formula, space group, functional, remark, result
Pb2SbI, No. 166, SCAN+rVV10, -, computed band gap 0.00 eV
K2HfRuO6, No. 225, TPSS, doubtful, volume 12.9 Å³/atom